DFT results

orthorhombic Li₂CaGeSe₂S₂ (Fmm2) | r2SCAN+SOC | theoretical band gap 2.02 eV
trigonal MgZrTeO₆ (P312) | HSE06 | theoretical band gap 4.31 eV
trigonal ZnHgSeTe (P3m1) | HSE06 | theoretical band gap 0.20 eV
monoclinic Ga₃TeSe₂ (Cm), +1% biaxial strain in the (001) plane | LDA | theoretical band gap 0.57 eV
cubic strontium titanium trioxide (Pm3̄m), +2.25% shear strain between [110] and [001] | HSE06 | theoretical band gap 3.25 eV; vs lab value: unstrained SrTiO3 (perovskite, Pm-3m): band gap = 3.1 eV (indirect)
orthorhombic magnesium metasilicate (MgSiO₃) (Ibam), +3.38% shear strain between [001] and [010] | BEEF-vdW | theoretical band gap 4.58 eV; vs lab value: unstrained MgSiO3 (enstatite, Pbca): band gap = 8.8 eV (300 K, normal-incidence specular reflectance)
orthorhombic Ni₅AuAg₂ (Fmm2) | HISS | theoretical band gap 0.00 eV
orthorhombic V₃SnO₈ (Immm) | HSE06 (remark: doubtful) | theoretical band gap 2.11 eV